Calculated properties

## Y3Ir7Ga2 [R-3m]
DFT (r2SCAN) results
average Bader volume of Y: 14.4 Å^3
average Bader volume of Ir: 20.2 Å^3
average Bader volume of Ga: 12.1 Å^3

## Sr2RhPdAl6 [R-3m]
DFT (r2SCAN) results
average Bader volume of Sr: 20.9 Å^3
average Bader volume of Rh: 42.4 Å^3
average Bader volume of Pd: 40.5 Å^3
average Bader volume of Al: 15.1 Å^3

## LaAuGa [C2/m]
DFT (r2SCAN) results
average Bader volume of La: 22.3 Å^3
average Bader volume of Au: 27.4 Å^3
average Bader volume of Ga: 20.9 Å^3

## La2IrPd3As4 [P-4m2]
DFT (r2SCAN) results
average Bader volume of La: 21.4 Å^3
average Bader volume of Ir: 21.6 Å^3
average Bader volume of Pd: 18.4 Å^3
average Bader volume of As: 18.7 Å^3

## K2AuSbCl6 [P1]
r²SCAN+rVV10 results
average Bader volume of K: 22.2 Å^3
average Bader volume of Au: 30.4 Å^3
average Bader volume of Sb: 19.0 Å^3
average Bader volume of Cl: 33.5 Å^3

## Sc10In3Bi3 [P-62m]
DFT (r2SCAN) results
average Bader volume of Sc: 15.1 Å^3
average Bader volume of In: 38.6 Å^3
average Bader volume of Bi: 39.5 Å^3

## NiRh2Zn [P4/mmm]
DFT (r2SCAN) results
average Bader volume of Ni: 10.4 Å^3
average Bader volume of Rh: 15.4 Å^3
average Bader volume of Zn: 10.0 Å^3

## Y2PtAl6Si4 [R-3m]
DFT (r2SCAN) results
average Bader volume of Y: 16.3 Å^3
average Bader volume of Pt: 39.1 Å^3
average Bader volume of Al: 7.6 Å^3
average Bader volume of Si: 33.9 Å^3

## LuAg6O8Cl [Fm-3m]
DFT (r2SCAN) results
average Bader volume of Ag: 16.9 Å^3
average Bader volume of Lu: 11.7 Å^3
average Bader volume of Cl: 32.1 Å^3
average Bader volume of O: 11.8 Å^3

## BiCmI6 [C2]
r²SCAN+rVV10 results
average Bader volume of Bi: 24.2 Å^3
mean Bader volume per curium atom: 21.4 Å^3
average Bader volume of I: 50.0 Å^3

## Cu3Au-type Pt3Pb
DFT (r2SCAN) results
average Bader volume of Pt: 17.6 Å^3
average Bader volume of Pb: 15.8 Å^3

## La4Sb2AsTe [P2/m]
r²SCAN+rVV10 results
average Bader volume of La: 24.1 Å^3
average Bader volume of Sb: 43.9 Å^3
average Bader volume of As: 38.3 Å^3
average Bader volume of Te: 42.2 Å^3